Simulation summary

Formula, Space group, System, Functional, Remark, Result
"the aqueous conversion of [Hf(C6H4O2)(OH)3(H2O)]⁻ (distorted octahedral, singlet, ligand bound by 2 phenolic O) to [Hf(C6H4O2)(OH)3]⁻ (trigonal bipyramidal, singlet, ligand bound by 2 phenolic O)", -, "balanced by liquid water; ligand, in any protonation state: catecholate", ωB97M-V/SMD//B3LYP-D4 with no outer waters, not checked against measurements, standard Gibbs energy difference (products − reactants) at 25 °C 13.7 kJ/mol
F in place of one Al atom in the top plane of the Al/Ir-terminated IrAl(110) surface, -, F relaxes off the site, rev-vdW-DF2, -, vertical offset of F above the highest atoms of the clean substrate 1.25 Å; F displacement from the ideal lattice site 2.33 Å; distance between F and the closest Al atom 1.78 Å; F Bader charge -0.80 e; Δr_max (host atoms) 0.17 Å
fluorinated (1̄11)-oriented slab of monoclinic HfO₂ with 18.3 × 10¹⁴ fluorine atoms per cm², -, "ligand transfer F* + Zn(CH3)2 → CH3* + ZnF(CH3), which hands CH3 to a top Hf atom (originally bonded to 5 F and 3 O), 1.31 nm² cell", rev-vdW-DF2//r2SCAN+rVV10, "not checked against measurements; the starting site has a lower form; the surface is metastable, as it has a lower form", "adsorption energy of the reactant in the initial state, negative when bound -0.31 eV; ΔE (separated reactants → separated products) 1.19 eV; E(adsorbed products) − E(separated reactants) -0.32 eV; energy change on desorption of the gaseous product 1.52 eV"
elementary step SiHCl* → SiCl* + H* on the Si-terminated (011) surface of PtSi (axes b < a < c), -, -, harmonic transition-state theory on optB88-vdW//rev-vdW-DF2, the same calculation in rev-vdW-DF2 missed its lab check on barriers, "log10 kf(200 °C) in s⁻¹ 8.3; log10 kf(300 °C) in s⁻¹ 9.2; log10 kf(400 °C) in s⁻¹ 9.8; log10(k_rev/s⁻¹) at 300 °C, per site at unit coverages 5.5"
wurtzite AlN with Sc on 25% of the cation sites, -, "(0001) film at -1% biaxial strain, one quasi-random Al36Sc12N48 cell, single domain", GGA-PBEsol, not checked against measurements, C11 323 GPa; C12 154 GPa; C13 130 GPa; C33 251 GPa; C44 92 GPa
gallium-doped wurtzite Al₀.₇₅Sc₀.₂₅N (16.7% of cation sites), -, "stress-free, one quasi-random Al28Sc12Ga8N48 cell", r2SCAN+rVV10, -, effective number of nearest neighbors of Al 4.0; mean interatomic distance from Al to its bonded neighbors 1.901 Å; effective number of nearest neighbors of Ga 4.0; mean interatomic distance from Ga to its bonded neighbors 1.957 Å; effective number of nearest neighbors of Sc 4.0; mean interatomic distance from Sc to its bonded neighbors 2.073 Å
amorphous oxide of In and Zn in the atomic ratio 2:1, -, "O atom (bonded to 3 In; 3.17 Å from the defect) at an O vacancy (charge 0; the missing O was bonded to 3 In; nearest metals In at 1.6 Å, In at 2.0 Å, In at 2.3 Å, In at 3.6 Å and In at 3.6 Å)", HSE06 on r2SCAN geometries, such values missed their lab check; a learned potential made the glass; it may ionize in a larger cell, oxygen-17 quadrupolar coupling C_Q -3.99 MHz
gaseous Si(nBu)Cl2, -, name: butyldichlorosilicon, binary-encounter-Bethe (BEB) theory on Hartree-Fock orbitals with an ωB97M-V threshold, not checked against measurements, maximum total electron-impact ionization cross section 19.4 Å²; electron energy E_max at peak ionization cross section 72 eV
"AlN(0001), with NH2 on three in four of the top Al atoms and NH3 on the rest", -, "reaction N-H* + Ru(EtCp)(dmpd) → N-Ru(dmpd)* + EtCpH (Ru(EtCp)(dmpd) = (2,4-dimethylpentadienyl)(ethylcyclopentadienyl)ruthenium), 1.00 nm² cell", r2SCAN+rVV10, crowded by its periodic images; the polar slab has an unscreened field, dTS(H–C) of the bond formed in the reaction 1.08 Å; dTS(Ru–N) of the bond formed in the reaction 2.39 Å; dTS(N–H) of the bond cleaved in the reaction 2.74 Å; lower limit on the imaginary-mode wavenumber at the TS 107 cm⁻¹
amorphous phase of In-Ga-Zn-O with 4:2:3 cation stoichiometry, -, "O atom (of a hydroxyl; neighbours In at 2.14 Å (which has 6 O), In at 2.20 Å (6 O); H at 0.983 Å; 0.98 Å from the defect) at interstitial H (charge -1; as a hydroxyl; nearest metals Zn at 2.5 Å, In at 2.5 Å, In at 2.5 Å, In at 2.7 Å and Zn at 2.9 Å)", HSE06 on r2SCAN geometries, "such values missed their lab check; a learned potential made the glass; it may ionize in a larger cell; metals trap two of the electrons, and in HSE06 such forms are almost never as stable as charge +1; the sign means little, as η is near 1", oxygen-17 quadrupolar coupling C_Q 6.36 MHz; electric-field-gradient (EFG) asymmetry η 0.72
"(OH + H)/Si(100)-(2×1) (one pair per dimer, all OH on one side of the row)", -, "surface Si atom (bonded to H and 2 Si, and to O of the adsorbate; 1.4 Å below the adsorbate-free surface's top heavy atom) beside reacted MeSO3H (split into CH4O2S (with no bond to the surface) and O (on Si)), coverage 0.85 per nm²", r2SCAN+rVV10, other products may be lower, length of the Si–H bond 1.48 Å; shortest Si-Si bond distance 2.35 Å; maximum Si–Si bond length 2.36 Å; Si–O bond length to the adsorbate 1.66 Å
amorphous phase of In-Ga-Zn-O with 3:1:1 cation stoichiometry, -, "O atom (bonded to 3 In and 1 Ga; 2.88 Å from the defect) at interstitial H (charge +1; as a hydroxyl; nearest metals In at 2.4 Å, In at 2.8 Å, Zn at 2.8 Å, In at 2.8 Å and In at 2.9 Å)", LAK on r2SCAN geometries, "such values missed their lab check; a learned potential made the glass; the sign means little, as η is near 1", oxygen-17 quadrupolar coupling C_Q 2.40 MHz
HfSiO₄ (amorphous), -, "one N2 molecule, at one cell's bottleneck, in a ring of 1 Hf, 5 Si and 6 O atoms, centred 1.87 Å from the nearest atom of the undisturbed glass, closest contact N to O 2.42 Å, at the transition state", r2SCAN+rVV10, a learned potential made the glass, net AIM charge on the molecule -0.04 e; guest molecule bond length 1.113 Å; Δr_max of the host atoms 0.54 Å; strain energy stored in the glass 0.87 eV
the gas-phase dissociative ionization e⁻ + C2HF → C2F⁺ + H + 2 e⁻, -, parent molecule: fluoroacetylene, CCSD(T)//ωB97X-D3(BJ), -, thermochemical threshold at 0 K 16.95 eV
gas-phase CBr₂I₂ fragmenting into CBrI₂ and atomic bromine, -, -, CCSD(T)//ωB97X-D3(BJ), not checked against measurements, dissociation energy at 0 K 2.18 eV
dissociation of aqueous [Ge(C₂O₄)(OH)₂(H₂O)₂] into H⁺ and [Ge(C₂O₄)(OH)₃(H₂O)]⁻, -, "ligand, in any protonation state: oxalate", LC-ωPBE-D3(BJ)/SMD//B3LYP-D4 with no outer waters and a literature proton hydration energy, the same calculation in ωB97M-V/SMD missed its lab check; the method's mean absolute error on like measurements is 4.1 log units, pK_a at 25 °C -2.0
ScAl7N8, Cm, "interstitial Si, an ordered alloy", DD-RSH-CAM, a lower state may be missing; the guest may have taken a host atom's site; a charge may not be stable; this method missed its lab check on levels, 300 K emission peak width (FWHM) for capture of a VBM hole by the +3 charge state 0.65 eV
beta-Si₃N₄, -, "N-site Se, on the 2c site with 3 Si neighbours at a mean 1.73 Å", G0W0 from r2SCAN + r2SCAN relaxation energies, the host's gap may be too narrow; not converged with the cell's size; not checked against measurements, (+1/+2) level relative to the valence band maximum 0.46 eV; (−1/+1) level relative to the valence band maximum 4.15 eV
Ru(CH₃C(O)CHC(CH₂)O)(acac)* → Ru(acac)* + CH₃C(O)CHC(CH₂)O* on the Ru(101̄5) surface, -, acac: acetylacetonate, harmonic transition-state theory on optB88-vdW//rev-vdW-DF2, the same calculation in rev-vdW-DF2 missed its lab check on barriers, "log10 kf(200 °C) in s⁻¹ 2.7; log10 kf(300 °C) in s⁻¹ 4.6; log10 kf(400 °C) in s⁻¹ 6.0; log10(k_rev/s⁻¹) at 300 °C, per site at unit coverages 2.6"
low-density non-crystalline InGaZnO₄ (mass density 4.75 g/cm³), -, "O atom (neighbours Ga at 1.83 Å (which has 4 O), Zn at 2.03 Å (4 O), In at 2.08 Å (4 O); 2.61 Å from the defect) at interstitial H (charge -1; as H on metal; nearest metals Zn at 1.7 Å, In at 2.1 Å, Zn at 2.9 Å, In at 2.9 Å and Ga at 3.3 Å)", HSE06 ΔSCF on r2SCAN geometries, "not checked against measurements; a learned potential made the glass; usually not the lowest form at this charge; without the cell's charged background, about 0.2 eV higher per unit of positive charge", O 1s core-level binding energy shift relative to the O average in the defect-free film -0.57 eV
isolated neutral He–Cu diatomic system, -, "lowest electronic state found, head-on collision, by centre-of-mass energy", scalar-relativistic PBE0, not checked against measurements, apsis of the collision at 1 eV 1.500 Å; apsis of the collision at 3 eV 1.217 Å; apsis of the collision at 10 eV 0.973 Å; apsis of the collision at 30 eV 0.762 Å; apsis of the collision at 100 eV 0.535 Å; apsis of the collision at 300 eV 0.3639 Å
Cu, Fm-3m, "adsorbed atomic Cl on the (111) surface, unreconstructed, with the A step (close-packed, with a square microfacet), on the vicinal (557) surface with terraces 12.4 Å wide, one Cl per 7.6 Å of step, with Cl at the step, bonded to 2 Cu of the step's edge", GGA-PBEsol, not checked against measurements, E − E(most stable terrace site) -0.31 eV
"SiH₂Cl₂ on defective single-layer MoS₂ (unsupported), with 1 in 16 S sites of the top S layer vacant", -, "coverage 0.72 per nm², intact", ωB97M-V//r2SCAN+rVV10, not checked against measurements, binding energy to the surface (negative if bound) -0.47 eV
O vacancy in amorphous In–Ga–Zn–O with a cation ratio In:Ga:Zn of 2:1:1, -, 171-atom sample no. 7, HSE06 + transition-state theory with r2SCAN prefactors, a learned potential made the glass; not checked against measurements; corrected for the glass's own relaxation, "common logarithm of the defect's diffusion coefficient in cm² s⁻¹, charge state +2, 100 °C -18.5; common logarithm of the defect's diffusion coefficient in cm² s⁻¹, charge state +2, 200 °C -14.9; common logarithm of the defect's diffusion coefficient in cm² s⁻¹, charge state +2, 300 °C -12.5; common logarithm of the defect's diffusion coefficient in cm² s⁻¹, charge state +2, 400 °C -10.9"
a free-standing (101) film of 3 cation layers cut from tetragonal (P42/nmc) Hf0.5Zr0.5O2, -, "indexed on a 3.6 × 3.6 × 5.2 Å cell, Hf and Zr in alternate planes, with 4 H2O taken up on each face per 45 Å² cell", one-shot HSE06 on r2SCAN+rVV10 orbitals and geometries, not checked against measurements; it may have no barrier to the lower form; sensitive to the arrangement of H; only metastable; the k-mesh can miss a band edge, E_vac − E_VBM at the surface with the higher E_vac 6.64 eV; depth of the valence band maximum below the lower of the two surface vacuum levels 6.62 eV; electron affinity χ on the side with the higher vacuum level 1.01 eV; electron affinity of the surface with the lower vacuum level 0.98 eV; calculated electronic band gap (counting any surface states) 5.64 eV
amorphous phase of In-Ga-Zn-O with 10:1:1 cation stoichiometry, -, "In atom (neighbours O at 2.00, 2.06, 2.11 and 2.23 Å; nearest metal In at 3.28 Å; 2.29 Å from the defect) at an O vacancy (charge +2; the missing O was bonded to 4 In; nearest metals In at 2.1 Å, In at 2.3 Å, In at 2.7 Å, In at 2.9 Å and In at 3.2 Å)", r2SCAN ΔSCF, "not checked against measurements; a learned potential made the glass; without the cell's charged background, about 0.2 eV higher per unit of positive charge", In 3d core-level binding energy shift relative to the In average in the defect-free film 0.59 eV
otherwise H-passivated Si(001)-2×1 surface, -, "reaction SiHCl(g) → SiHCl* (addition to dangling bonds; the Si atom bridges the two sites) at the two atoms of one dimer (bare Ge and bare Ge), 2.36 nm² cell", r2SCAN+rVV10, one of the step's bonds has already formed, ZPE contribution to the adsorption energy of the precursor state before reaction 0.07 eV
amorphous phase of In-Ga-Zn-O with 1:1:2 cation stoichiometry, -, "Zn atom (bonded to 4 O; 2.59 Å from the defect) at interstitial H (charge +1; as a hydroxyl; nearest metals Ga at 2.4 Å, Zn at 2.5 Å, Zn at 2.6 Å, Zn at 2.8 Å and Ga at 2.9 Å)", LAK on r2SCAN geometries, such values missed their lab check; a learned potential made the glass, nuclear quadrupole coupling constant C_Q of ⁶⁷Zn -18.2 MHz
Ge–O bond cleavage in Ge(OH)₂F-OGe(OH)₃ (a cluster model of GeO₂) by H₃PO₄ in aqueous solution, -, "3 further explicit waters, etchant at 1 mol/L, associative path", PBE0-D3(BJ)/SMD//B3LYP-D4, this method missed its lab check; the change with temperature is unreliable, lg(k/s⁻¹) per bond from Eyring theory at 80 °C and c(etchant) = 1 mol/L 6.7; lg(k/s⁻¹) per bond from Eyring theory at 160 °C and c(etchant) = 1 mol/L 5.4
Ta substituting for one W atom at a depth of 4.4 Å in W(110), -, -, RPBE on rescaled rev-vdW-DF2 geometries, the same calculation in rev-vdW-DF2 missed its lab check on pure metals, substitutional energy of Ta at the W site (μ_Ta and μ_W from the pure solids) -0.48 eV
Q³ α-cristobalite SiO₂(101) surface (4.9 SiOH nm⁻²), -, "band of the torsion of OH bonded to Si (one mode per cell) at the reacting site after the step O-H* + HfCp(NMe2)3 → O-Hf(C5H5)(NMe2)2* + HNMe2, 1.6 nm² cell", rev-vdW-DF2, not checked against measurements; the product may have lower forms, infrared band strength per cell for out-of-plane polarisation 1.8 km/mol
the gas-phase reaction CH3NCHC(CH2)OH → CH3NCHCCH + H2O, -, -, r2SCAN-D4//PBE0-D3(BJ), not checked against measurements, enthalpy change for the reaction at 298 K 174.2 kJ/mol